crystal; symmetry; method; bulk modulus B0 [GPa]
CaCdMg₂O₄; Cmmm, no. 65; SG4; 139
Cu₂GeHgSSeTe₂; Cm, no. 8; PET-OMat-S (machine-learned potential); 50
CuSnSr; P4/nmm, no. 129; DFT-HSE06; 43
RbTlGe2Cl6; R3; PET-OMAD-S (machine-learned potential); 10
Li₂Pb₂Se₃; C2/m, no. 12; DFT-PBEsol; 23
MoRu₂Sc₃; P4/mmm, no. 123; DFT-PBEsol; 140
IrNiSi₄; P4/mmm, no. 123; PET-OMat-S (machine-learned potential); 161
Pt₃Ru; Pm-3m, no. 221; DFT-PBEsol; 304
AsB₅BiP₂Sb; P1, no. 1; DFT-PBEsol; 130
AgTa₂; P4/nmm, no. 129; DFT-PBEsol; 187
C₃HfNbW; P3m1, no. 156; DFT-PBEsol; 217
AlCo₂La₂; Immm, no. 71; DFT-HSE06; 72
Ba3SrMg2S6; Cm; PET-OMat-S (machine-learned potential); 40
ordered GaTe₀.₅Se₀.₂₅S₀.₂₅; R3m, no. 160; rVV10; 30
CMoNTi; P-3m1, no. 164; PET-MAD-S 1.6 (machine-learned potential); 252
ordered In₀.₁₂₅Ga₀.₅Al₀.₃₇₅N; R3m, no. 160; DFT-PBEsol; 183
BaO₈S₂Zn; R-3, no. 148; DFT-PBEsol; 59
Pb₃Rh₅; Cmmm, no. 65; DFT-PBEsol; 172
CN₂Ta₂Ti; Ama2, no. 40; DFT-PBEsol; 280
ZrRh2Cu; P4/mmm; PET-OMat-S (machine-learned potential); 176
MgOY₃; Pm-3m, no. 221; DFT-PBEsol; 74
InGa3AsSb3; R3m; PET-OMat-S (machine-learned potential); 43
BiS₃Sc; R3c, no. 161; PET-OMAD-S (machine-learned potential); 64
Au₂InSScSe₃; P1, no. 1; DFT-PBEsol; 37